First-principles data

Q: What does HSE06 give for Zn on Ga's site next to Zn on Ga's site in InGaZnO4 (P2/m) (Ga and Zn ordered in rows, charge +1, spin 3/2, about Cs symmetry)?
A: The total spin population on the Ga atoms is -0.02 electrons, the total spin population on the In atoms is -0.01 electrons, the total spin population on the O atoms is 3.00 electrons and the total spin population on the Zn atoms is 0.03 electrons.

Task: estimate the DD-PBE0 on HSE06 geometries result for a Li-on-Ga substitution in alpha-gallium nitride (defect charge 0, total spin 1, approximate point group Cs).
Answer: total spin population on the Ga atoms -0.03 electrons, total spin population on the Li atoms 0.05 electrons and total spin population on the N atoms 1.98 electrons

Q: What does DD-PBE0 on HSE06 geometries give for an O-on-P substitution in zincblende gallium phosphide (defect charge 0, electron spin 1/2, point symmetry close to C_3v)?
A: The total spin population on the Ga atoms is 0.58 electrons, the total spin population on the O atoms is 0.10 electrons and the total spin population on the P atoms is 0.32 electrons.

Q: What does DD-PBE0 on HSE06 geometries give for N on O's site next to a vacancy of Ga in β-Ga2O3 (C2/m) (charge -1, spin 1/2, on the Ga site with 4 O at a mean 1.84 Å and the O site with 3 Ga at a mean 1.87 Å, about C1 symmetry) (remark: this charge is never the stable one)?
A: The total spin population on the Ga atoms is 0.02 electrons, the total spin population on the N atoms is 0.67 electrons and the total spin population on the O atoms is 0.31 electrons.